Calculated properties

Q: What does DFT (r2SCAN) give for Ba2CaBiO6 (space group R-3)?
A: The formation energy from the elements is -2.25 eV atom⁻¹.

Task: estimate the DFT (r2SCAN) result for the zirconium aluminum carbide Zr4Al3C6 (space group #187).
Answer: calculated Eg 0.00 eV

Q: What does DFT (r2SCAN) give for the lithium lead fluoride LiPbF3 (space group #99)?
A: The formation energy from the elements is -2.79 eV atom⁻¹.

Task: estimate the DFT-PBE result for the (021) surface of Ca2AuN (space group Cmcm).
Answer: surface energy 0.70 J/m2

Q: What does r²SCAN+rVV10 give for the lead magnesium iodide PbMgI4 (space group #10)?
A: The calculated density is 5.31 g/cm³, the decomposition energy (negative if stable) is 19 meV/atom and the energy of cohesion is 2.75 eV atom⁻¹.

Task: estimate the HSE06, with the vacuum from r²SCAN+rVV10 result for a (0001) slab of TlSbO3 (space group #163).
Answer: HSE06 ionization potential 5.40 eV and depth of the HSE06 conduction band edge below the vacuum level at the most stable surface 2.16 eV

Task: estimate the DFT-PBE result for Ba2La4Rh11 (space group P-3m1).
Answer: formation energy from the elements -0.48 eV atom⁻¹

Q: What does DFT (r2SCAN) give for RbNaAl2GeSi (space group #129)?
A: The mean atomic volume is 24.2 Å³/atom.

Q: What does DFT (r2SCAN) give for IrInSn intermetallic (space group #216)?
A: The mean atomic volume is 21.3 Å³/atom.

Q: What does DFT (r2SCAN) give for the lead zinc fluoride Pb5Zn2F14 (space group #2)?
A: The formation energy from the elements is -2.54 eV atom⁻¹.

Task: estimate the DFT (r2SCAN) result for the strontium magnesium hydride Sr2MgH6 (space group #147).
Answer: net magnetization 0.00 Bohr magnetons per atom

Task: estimate the DFT (r2SCAN) result for LiBe4AlN4 (space group C2/m).
Answer: calculated density 3.02 g/cm³, decomposition energy (negative if stable) 38 meV/atom and energy of cohesion 5.15 eV atom⁻¹

Q: What does HSE06+D3 give for CsSbO3 (space group #148)?
A: The net magnetization is 0.00 Bohr magnetons per atom.

Q: What does DFT (r2SCAN) give for NaSiBO4 (space group #82)?
A: The self-trapping energy of the hole polaron is 1.13 eV and the single-particle level of the hole polaron measured from the VBM is 2.67 eV.

Q: What does VASP (mBJ) give for a 1.6-µm-thick GeSi layer doped at 1 × 10¹⁵ cm⁻³?
A: The reverse breakdown voltage is 45.1 V, the e⁻ drift velocity at breakdown is 0.780 10⁷ cm/s and the field required for a hole-initiated impact ionization coefficient of 10⁴/cm is 0.316 MV/cm.

Q: What does hybrid DFT (HSE06) give for potassium pentavanadate (K3V5O14) (space group #157)?
A: The calculated Eg is 3.53 eV.